Formula & Symmetry & Method & Result \\
\hline
orthorhombic Y2RhIrAl & Imm2 & r2SCAN meta-GGA & a-axis plasma energy 4.9 eV; plasma frequency along the b axis 2.7 eV; Drude plasma energy ħω_p in the c direction 2.4 eV \\
InSb-IV & Cmcm & r2SCAN meta-GGA & free-carrier plasma frequency 6.4 eV; square root of the mean-square Fermi velocity 1.07 ×10⁶ m/s; spin-summed Fermi-level DOS 0.40 per eV per atom; electron-phonon coupling strength 0.92; transport EPC parameter 0.97; phonon energy at which the cumulative transport electron-phonon coupling reaches half its total 7.3 meV \\
tetragonal ScZn12 & I4/mmm & r2SCAN meta-GGA & a-axis plasma energy 5.0 eV; Drude plasma energy ħω_p in the c direction 7.0 eV \\